Computed values

H2O/SrO-terminated tetragonal SrTiO3(001) (clean) (non-dissociative adsorption, θ = 0.83 nm⁻²) was studied in r2SCAN+rVV10 (remark: the real surface's reconstruction is left out; at best metastable, as a reacted form is lower in r2SCAN+rVV10), where its shortest bond from adsorbate O to surface Sr equals 2.71 Å, its shortest bond from adsorbate H to surface Sr equals 2.54 Å, its shortest hydrogen bond (O-H···O, from the adsorbate's H to the acceptor) equals 1.59 Å and its largest change in O-H bond length on adsorption equals 0.062 Å.
gaseous RuHCl2⁻ (triplet, anion of: dichlorohydridoruthenium) was studied in ωB97M-V//ωB97X-D3(BJ) (remark: the singlet is spin-contaminated, so the true gap is probably about twice this), where its electronic energy of the singlet relative to the triplet equals 0.34 eV.
AlN (wurtzite), In content 16.7% and Y content 16.7% of cation sites (zero stress, one Al32In8Y8N48 special quasirandom structure (SQS)) was studied in r2SCAN+rVV10 (remark: this method missed its lab check), where its optical permittivity perpendicular to c equals 5.11 and its optical permittivity along c equals 5.26.
Within r2SCAN with semicore states, a Ga atom (bonded to 4 O at 1.83 to 1.87 Å) in amorphous phase of In-Ga-Zn-O with 2:1:3 cation stoichiometry (non-defective cell, melt-quench realization 2) (remark: such values missed their lab check; a learned potential made the glass) is found to have a quadrupole coupling C_Q of ⁷¹Ga of -9.4 MHz.
Within rev-vdW-DF2, an ordered monolayer of the thiol C11H24OS (R-SH → RS* + ½ H2, R = 11-hydroxyundecyl) on pristine TiN(100) (remark: this kind of calculation missed its lab check) is found to have a packing density with the lowest energy per molecule (out of 3.2, 3.74 and 4.48) of 4.48 molecules/nm².
polar orthorhombic (Pca21) HfO2 with Zr on 75% of the cation sites (stress-free, one quasi-random Zr24Hf8O64 cell, uniform polarization reversal with oxygen crossing the cation planes, through Pbcm) was studied in r2SCAN (remark: the same calculation in r2SCAN+rVV10 missed its lab check; real films switch at far lower fields), where its intrinsic coercive field from the path's steepest slope (forward) equals 15.4 MV/cm and its intrinsic coercive field from the path's steepest slope (backward) equals 15.5 MV/cm.
An O atom (bonded to 2 In and 1 Zn; 3.48 Å from the defect) at an O vacancy (charge 0; the missing O was bonded to 3 In and 1 Zn; nearest metals In at 1.7 Å, Zn at 1.8 Å, In at 2.2 Å, In at 3.0 Å and In at 3.3 Å) in a-InZnO (In:Zn = 2:1) was studied in r2SCAN (remark: such values missed their lab check; a learned potential made the glass; it may ionize in a larger cell), where its quadrupole coupling C_Q of ¹⁷O equals 3.02 MHz and its field-gradient asymmetry η equals 0.24.
A C atom (bonded to 1 H at 1.09 Å and 3 Si at 1.86 to 1.87 Å; 0.8 Å into the 4H-SiC from the interface at the C face (000-1) of 4H-SiC) in a stack of model 2 of the polar SiO2/4H-SiC interfaces was studied in HSE06 (remark: one small model of the interface), where its intrinsic-atomic-orbital (IAO) charge of C (ground state) equals -1.00 e.
Ti3SiC2 [P63/mmc] was studied in RPBE (remark: not checked against measurements), where its ballistic conductance per area (across the (0001) plane) equals 0.443 ×10¹⁵ S/m², its ballistic conductance per area (across the (10-10) plane) equals 0.455 ×10¹⁵ S/m², its ballistic conductance per area (across the (11-20) plane) equals 0.456 ×10¹⁵ S/m², its ballistic conductance per area (across the (10-11) plane) equals 0.464 ×10¹⁵ S/m² and its ballistic conductance per area (mean over all planes) equals 0.480 ×10¹⁵ S/m².
Within r2SCAN+rVV10, a freestanding (011)-oriented HfO2 thin film 6 cation layers thick, cut from the ferroelectric orthorhombic Pca2_1 phase (1 O²⁻ relocated to the positive face from the negative face for every 74 Å², 1 by 2 surface cell, polar direction parallel to c) (remark: not checked against measurements) is found to have a surface stress along the cell's 5.22 Å edge (positive if tensile) of -0.51 N/m, a surface stress perpendicular to the cell's 5.22 Å edge (positive if tensile) of 6.51 N/m and a magnitude of the shear surface stress along the cell's 5.22 Å edge of 0.27 N/m.
Within a mean-field microkinetic model on rev-vdW-DF2 (worse than guessing on published processes), thermal (plasma-free) ALD of Ir on Ir(111), Ir(acac)(CO)2 + H2 chemistry (doses: 10 Pa for 2 s then 100 Pa for 10 s, with 5 s purges, acac: acetylacetonate) (remark: this model missed its lab check; the model has no sink for the precursor's carbon, so any that stays limits growth; self-limited growth, with solid C favoured) is found to have a net Ir growth per cycle (200 °C) of 1.4 atoms/nm² and a net Ir growth per cycle (300 °C) of 2.9 atoms/nm².
Within rev-vdW-DF2//r2SCAN+rVV10, the reaction BH* → B* + H* (decomposition of an adsorbed fragment; the group's H moves to a surface Ge atom that is bonded to its site) bridging neighbouring atoms of two dimers in one row (Si and Si) on otherwise clean Si0.5Ge0.5(001)-2×1 with its in-plane lattice constant fixed to that of Si (strain −2.0%) (2.36 nm² simulation cell) (remark: r2SCAN+rVV10 missed its lab check on barriers; one random arrangement of the alloy; the reference surface relaxed to a lower form; the surface rearranged as it relaxed) is found to have an activation barrier of 1.95 eV and a reverse barrier of 1.25 eV.
Within a collision-limit estimate on CCSD(T)//PBE0-D3(BJ), the gas-phase reaction BMe2 → BMe + Me (remark: not checked against measurements) is found to have a log10 of an upper bound on the high-pressure rate constant in s⁻¹ (200 °C) of -16.1, a log10 of an upper bound on the high-pressure rate constant in s⁻¹ (300 °C) of -10.3 and a log10 of an upper bound on the high-pressure rate constant in s⁻¹ (400 °C) of -6.3.
Within PBEsol ΔSCF on r2SCAN+rVV10 geometries, a surface O atom (bonded to 2 Ta, and to Ti of the adsorbate; 1.7 Å below the adsorbate-free surface's top heavy atom) beside the adsorbed product of the step O-H* + Ti(NMe2)4 → O-Ti(NMe2)3* + HNMe2 on am-Ta2O5 with a surface OH concentration of 4.7 per nm² (adsorbate coverage of 0.79 per nm²) (remark: its lab check passed, but had no case like this; one small patch, and a learned potential made the glass; the surface is metastable, as it has a lower form; the product may have lower forms) is found to have a core-level O 1s binding energy (from the vacuum level of the adsorbate-free surface, calibrated to one measured line) of 535.12 eV and a core-level O 1s binding-energy shift (relative to the substrate's own line) of -0.22 eV.
Within PBE0-D3(BJ)/SMD//B3LYP-D4, Ge–H bond cleavage in GeH3-H by F⁻ in aqueous solution (1 M etchant, +3 explicit H2O, direct reaction, no adduct formed) (remark: this method missed its lab check; the change with temperature is unreliable; ωB97M-V's barriers for Ge and SiGe are far above those from measured etch rates) is found to have a log10 of the Eyring rate per bond in s⁻¹ (80 °C, 1 mol/L of etchant) of -12.2.
the gas-phase dissociative electron attachment e⁻ + Al(C5Me5)Me2 → Al(C5Me5)Me⁻ (rearranged) + CH3 was studied in r2SCAN-D4//ωB97X-D3(BJ) (remark: not checked against measurements), where its thermochemical threshold energy at 0 K equals 2.35 eV.
CuHf5Sb3 [P6_3/mcm] (crystal structure from r2SCAN) was studied in r2SCAN with spin–orbit coupling + Boltzmann transport with a constant relaxation time (remark: the same calculation in r2SCAN missed its lab check on Hall coefficients for a constant mean free path; so anisotropic that a polycrystal's value can lie far from the mean), where its ordinary weak-field Hall coefficient at 295 K (negative if electron-like) (field along a) equals 5.07 ×10⁻¹⁰ m³/C, its ordinary weak-field Hall coefficient at 295 K (negative if electron-like) (field along c) equals -17.8 ×10⁻¹⁰ m³/C and its ordinary weak-field Hall coefficient at 295 K (negative if electron-like) (averaged over directions) equals -2.57 ×10⁻¹⁰ m³/C.
Within optB88-vdW//rev-vdW-DF2, loss of one H atom from adsorbed SiH2 to the surface, forming SiH* and H*, on Si-terminated Mo5Si3(110) (remark: the same calculation in rev-vdW-DF2 missed its lab check) is found to have an activation barrier from the adsorbed reactant of 0.39 eV.
the aqueous [Ba(C5H7O2)(H2O)7]⁺ ion (distorted tricapped trigonal prismatic, singlet, ligand bound by 2 carbonyl O; ligand, in any protonation state: acetylacetonate) was studied in ωB97M-V/SMD//B3LYP-D4 with no outer waters, where its HOMO energy equals -8.547 eV, its LUMO energy (may be a diffuse state) equals 0.302 eV, its continuum solvation energy equals -293.4 kJ/mol and its dipole moment (about the center of mass) equals 7.62 D.
The reaction [C6H4N3]* + MoO2Cl2 → Cl* + [C6H4N3]MoO2Cl at a full inhibitor layer of benzotriazole (bound by benzotriazole + OH* → C6H4N3* + H2O; 3.6 per nm²) on amorphous Al2O3 film surface with an areal OH density of 7.2/nm² (1.11 nm² periodic slab model) was studied in optB88-vdW//r2SCAN+rVV10 (remark: not checked against measurements; one patch of a glass that a learned potential made; the slab has a lower form), where its reaction energy (from the separated reactants to the adsorbed products) equals -0.13 eV and its reaction energy (from the separated reactants to the separated products) equals 1.00 eV.
Within ωB97X-D3(BJ), gaseous TaCl4(NH2)⁻ (doublet, anion of: amidotetrachlorotantalum) is found to have a Hirshfeld charge on the Ta atom of 0.42 e, a least positive Hirshfeld charge on one Cl atom of -0.35 e, a most positive Hirshfeld charge on one Cl atom of -0.27 e, a Hirshfeld charge on the amido ligand of -0.17 e, a Hirshfeld spin population on the Ta atom of 0.79 and a lowest Hirshfeld spin population on one Cl atom of 0.02.
Within r2SCAN, an O atom (bonded to 1 Ga and 2 Zn; 2.95 Å from the defect) at an O vacancy (charge +2; the missing O was bonded to 1 In, 1 Ga and 1 Zn; nearest metals Zn at 2.2 Å, Ga at 3.0 Å, Zn at 3.4 Å, In at 3.4 Å and Zn at 3.4 Å) in low-density amorphous InGaZnO4 (5.24 g/cm³) (remark: not checked against measurements; a learned potential made the glass; the structure isn't a minimum in HSE06; includes a lasting rearrangement of the glass; without the cell's charged background, about 0.2 eV higher per unit of positive charge; with the core hole its sign may differ) is found to have an initial-state O 1s binding-energy shift (relative to its element's mean in the defect-free film) of -0.23 eV and an initial-state O 1s binding-energy shift (relative to the same atom without the defect) of 0.15 eV.
single Li atom on free-standing ML 1H-MoS2 with an in-plane S divacancy, both vacancies in the top face at adjacent sites was studied in RPBE on r2SCAN+rVV10 geometries (remark: the same calculation in r2SCAN+rVV10 missed its lab check), where its binding energy (at its deepest site, against the free atom, positive if bound) equals 2.38 eV, its energy relative to the free atom (at the transition state for passing through) equals 2.11 eV, its energy relative to an adatom on the pristine sheet (at its deepest site) equals -0.97 eV and its energy relative to an adatom on the pristine sheet (at the transition state for passing through) equals 3.52 eV.
Within ωB97M-V//ωB97X-D3(BJ), gaseous NH2OH (name: hydroxylamine) is found to have a N 2p share of the orbital emptied by vertical ionization of 69 %, a O 2p share of the orbital emptied by vertical ionization of 18 %, a N 2s share of the orbital emptied by vertical ionization of 7 % and a root-mean-square radius of the orbital emptied by vertical ionization of 1.2 Å.
antipolar ZrO2 (orthorhombic, Pbca, No. 61) with site occupancies of 6.25% Y (cation) and 3.12% F (anion) (zero stress, one Zr30Y2O62F2 special quasirandom structure (SQS)) was studied in HSE06 on r2SCAN+rVV10 geometries (remark: not checked against measurements), where its highest filled level relative to the polar Pca21 phase's (aligned at the anions) equals -0.11 eV and its lowest empty level relative to the polar Pca21 phase's (aligned at the anions) equals -0.20 eV.
Within RPBE ΔSCF on r2SCAN+rVV10 geometries, an O atom (bonded to N) of intact adsorbed NO on clean Cu(111) surface (adsorbate coverage of 1.14 per nm²) (remark: not checked against measurements) is found to have a core-level O 1s binding-energy shift (relative to O bonded to 2 H in gaseous H2O, after adding the adsorbate-free surface's work function) of -4.68 eV.
the aqueous half-reaction [RuF(OH)(H2O)4]²⁺ + e⁻ ⇌ [RuF(OH)(H2O)4]⁺ was studied in PBE0-D3(BJ)/SMD//B3LYP-D4 with no outer waters and a literature proton hydration energy (remark: the same calculation in ωB97M-V/SMD missed its lab check; the method's mean absolute error on like measurements is 0.38 V), where its standard reduction potential vs SHE equals 1.34 V.
aqueous-phase Si–N bond rupture by the OH⁻ ion at a corner SiF-NH linkage (silicon nitride modelled as a Si4(NH)6 cage with H on its other corners) (extra explicit waters: 3, etchant: 1 M, mechanism: associative) was studied in ωB97M-V/SMD//B3LYP-D4 (remark: this method missed its lab check), where its electronic energy of the reactant complex relative to the separated reactants equals -41.2 kJ/mol, its electronic energy of the first transition state relative to the separated reactants (Si-O forms) equals -24.2 kJ/mol, its electronic energy of the first intermediate relative to the separated reactants (adduct) equals -95.5 kJ/mol, its electronic energy of the second transition state relative to the separated reactants (H transfer) equals -68.7 kJ/mol, its electronic energy of the second intermediate relative to the separated reactants (adduct) equals -84.1 kJ/mol and its electronic energy of the third transition state relative to the separated reactants (Si-N breaks) equals -77.7 kJ/mol.
The band of the antisymmetric Si-H stretch of SiH3 bonded to Ge (2 modes per cell) at the reacting site after the step SiH4(g) → SiH3* + H* (at neighbouring atoms of two dimers in one row (bare Si and bare Ge)) on silicon (001) (clean, 2x1 reconstruction) (slab model with a cell area of 2.4 nm²) was studied in r2SCAN+rVV10 (remark: not checked against measurements; this method's intensities are noisy on Si and Ge, and weak ones by twofold or more; the product may have lower forms), where its infrared intensity (per cell, field normal to the surface) equals 11 km/mol.
Within r2SCAN, an added boron atom in amorphous Ta2N (in one cell, at the most stable site, with nearby atoms Ta 2.24, Ta 2.25, Ta 2.27, Ta 2.42, Ta 2.43, Ta 2.51, Ta 2.78 Å away) (remark: a learned potential made the glass) is found to have a Bader charge of B of -1.59 e, a rough partial volume of B of 5.4 Å³ and a largest displacement of a host atom (one of Ta) of 0.20 Å.
The etch step *RuO3 + *F → RuO3F(g) (the Ru is an adatom, and takes F from the terrace) on Ru(0001) with a terrace F density of 1.0 per nm² (in-plane supercell area: 1.01 nm2) was studied in rev-vdW-DF2//r2SCAN+rVV10 (remark: not checked against measurements; other bonds change too; the open-shell product is less sure), where its overall barrier (largest rise from any state to a later one, desorption included) equals 5.38 eV.
Tl2Sr [P6_3/mmc] (crystal structure from r2SCAN) was studied in r2SCAN with spin–orbit coupling + Boltzmann transport with a constant mean free path (remark: the same calculation in r2SCAN missed its lab check), where its ordinary weak-field Hall coefficient at 295 K (negative if electron-like) (field along a) equals -49.7 ×10⁻¹⁰ m³/C, its ordinary weak-field Hall coefficient at 295 K (negative if electron-like) (field along c) equals -31.7 ×10⁻¹⁰ m³/C and its ordinary weak-field Hall coefficient at 295 K (negative if electron-like) (averaged over directions) equals -43.7 ×10⁻¹⁰ m³/C.